Calculated properties

r2SCAN+U predicts that Li2NiO3 in C2/m has a volume of 7.9 Å³ per atom. G0W0 with spin-orbit coupling gives Tl2BaTe2 in R-3m a calculated band gap of 1.99 eV. r2SCAN+rVV10 gives KSn4S8 in C2/m a bulk modulus of 25 GPa. r2SCANh gives Zr3TiO8 in I-42m an electronic permittivity of 4.97, a lowest optical vibration at Γ of 106 cm⁻¹ and a highest vibration at Γ, with the longitudinal shift of 814 cm⁻¹. r2SCAN+rVV10 predicts that Ga4GeSb2Se in I-42m has a lattice thermal conductivity along a at 300 K by the Boltzmann equation in r2SCAN of 10.20 W/(m K), a lattice thermal conductivity along b at 300 K by the Boltzmann equation in r2SCAN of 10.20 W/(m K), a lattice thermal conductivity along c at 300 K by the Boltzmann equation in r2SCAN of 9.32 W/(m K), a free path beyond which half of the heat is carried at 300 K by the Boltzmann equation in r2SCAN of 99.9 nm, a mean lattice thermal conductivity with one isotope of each element at 300 K by the Boltzmann equation in r2SCAN of 10.09 W/(m K) and a share of the heat-carrying phonons' scattering that is by four-phonon collisions at 300 K by the Boltzmann equation in r2SCAN of 11.0 %. HSE gives La3WO7 in Pnma a net magnetic moment of 0.09 μB per atom. r²SCAN predicts that the (01-18) surface of Ti4CN3 in R-3m has a work function of 3.04 eV. r²SCAN gives ZrTiW4 in F-43m a net magnetic moment of 0.00 μB per atom. r²SCAN predicts that ScOsSi in Pnma (no spin) has a volume of 16.1 Å³ per atom. HSE gives SrGa2As2 in P2_1/c a calculated band gap of 1.51 eV. DD-RSH-CAM with spin-orbit coupling predicts that CuAl3As2Te2 in P-4m2 has a calculated band gap of 1.65 eV. r²SCAN gives Nb4GeC2 in Cmcm a mean ε2 of the transitions between bands from 800 to 2500 nm of 46.7, a mean absorption of a small sphere in water from 700 to 1350 nm of 4.1 μm² per μm³ and a mean absorption of a small sphere in water from 400 to 700 nm of 13.6 μm² per μm³. linear response in r2SCAN predicts that NiPdGe in P-62m (spin-orbit: if heavy) has an electron-phonon coupling λ of 0.24. r2SCAN+rVV10 gives GaTa4Te4Se4 in F-43m (remark: the magnetic order is undecided) a net magnetic moment of 0.07 μB per atom. strained cells' levels (r2SCAN, without spin-orbit coupling) gives Cu2InGaTe4 in I-4 a holes' deformation potential of 2.5 eV. r²SCAN gives CdZn2Te3 in Cc a density of 5.66 g/cm³, an energy above competing phases of 6 meV/atom and a cohesive energy of 2.37 eV/atom. r2SCAN+rVV10 gives SrAlTaO5 in C2/c a bulk modulus of 130 GPa. HSE predicts that La4O4S3 in Amm2 has a lattice thermal conductivity along a at 300 K by the Boltzmann equation in HSE06 of 5.82 W/(m K), a lattice thermal conductivity along b at 300 K by the Boltzmann equation in HSE06 of 7.27 W/(m K), a lattice thermal conductivity along c at 300 K by the Boltzmann equation in HSE06 of 3.39 W/(m K), a free path beyond which half of the heat is carried at 300 K by the Boltzmann equation in HSE06 of 34.6 nm, a mean lattice thermal conductivity with one isotope of each element at 300 K by the Boltzmann equation in HSE06 of 5.50 W/(m K) and a share of the heat-carrying phonons' scattering that is by four-phonon collisions at 300 K by the Boltzmann equation in HSE06 of 4.8 %. an optimally tuned hybrid (PBE-based, with a spin-orbit correction) predicts that AgBiP2Se6 in R-3 has a calculated excess of the least direct gap over the band gap, by the optimally tuned hybrid of 0.00 eV. r2SCAN+rVV10 predicts that the (1 0 2) surface of Cd3ZnTe4 in I-42m has a surface energy of 0.39 J/m². HSE predicts that MgZrN2 in R-3m has a net magnetic moment of 0.00 μB per atom. r2SCAN with the coupling to phonons predicts that NbPt6Ga in P4/mmm has a Sommerfeld coefficient γ in r2SCAN of 4.46 mJ/(mol K²). HSE06+D3 predicts that BeSnSb2 in I-42d has a calculated least direct gap of 0.70 eV, a calculated band gap with spin-orbit coupling of 0.24 eV, a density of 5.81 g/cm³ and an energy above competing phases of 18 meV/atom. r2SCAN, from the optical spectrum gives Ta2NiAs in P21/m a plasma energy of the free electrons of 3.47 eV. HSE06+D3 predicts that InBi in P63mc has a calculated band gap of 0.00 eV. r2SCAN's bands with HSE06's correction to the gap (with spin-orbit coupling) gives ScSb3Te6 in R-3m (temperature: 900, carriers: electrons, doping: 19) a calculated band gap with spin-orbit coupling of 0.90 eV. r²SCAN gives Cs2Mg5Ga3 in I4/mmm a formation energy of -0.10 eV per atom. r²SCAN predicts that Ti5H in Cmmm has a largest atomic moment of 0.56 μB, a magnetisation of 0.00 T and a size of the spin polarisation at Fermi level of 0.00 %. r²SCAN predicts that M-type lutetium orthotantalate in C2/c has a density of 9.82 g/cm³, an energy above competing phases of -60 meV/atom and a cohesive energy of 7.46 eV/atom. In the lab, LuTaO4 (phase not stated) shows a density of 9.75 g/cm³. Boltzmann equation in r2SCAN+U gives NiGeO3 in R-3 (remark: without scattering by spins) a ratio of the best direction's lattice thermal conductivity to the worst's at 300 K by the Boltzmann equation in r2SCAN+U of 1.13, a lattice thermal conductivity in its worst direction at 300 K by the Boltzmann equation in r2SCAN+U of 16.77 W/(m K), a mean lattice thermal conductivity at 300 K by the Boltzmann equation in r2SCAN+U of 18.18 W/(m K) and a mean lattice thermal conductivity in r2SCAN+U at 300 K in grains of 50 nm of 7.8 W/(m K). r²SCAN gives the (1 0 0) surface of PbPdF4 in I4/mcm a surface energy of 0.37 J/m². Meep, on r2SCAN predicts that GdCuSb2 in P4/nmm has a wire-grid extinction ratio at 365 nm of 32.8 dB and a wire-grid transmittance at 365 nm of 65 %.